DFT results

At the GGA-PBEsol level, the (3 -1 1) surface of RuAl [Pm-3m] (unreconstructed, vicinal to Al-ended (100), third lowest-energy edge termination in PBEsol at midway chemical potentials, whose least coordinated atom is Al with 7 neighbours, with 1 fewer Al atom per period than the crystal and its terraces would have) (remark: not checked against measurements) shows a workfunction of 4.31 eV.
According to r²SCAN, an oxygen-for-nitrogen substitution paired with an aluminum monovacancy in wurtzite aluminium nitride (charge -2) (remark: such values missed their lab check) has a N 1s binding-energy shift from the defect-free crystal in the initial-state approximation (average of 2 atoms 2.7 Å from the defect center) of -2.53 eV, an initial-state N 1s core-level shift ΔEB with respect to the perfect crystal for the atom at 2.8 Å from the defect centre of -2.24 eV, an initial-state N 1s core-level shift ΔEB with respect to the perfect crystal for the atom at 3.2 Å from the defect centre of -0.63 eV, a N 1s binding-energy shift from the defect-free crystal in the initial-state approximation (average of 2 atoms 3.5 Å from the defect center) of -0.61 eV and a N 1s binding-energy shift from the defect-free crystal in the initial-state approximation (average of 2 atoms 3.8 Å from the defect center) of -0.65 eV.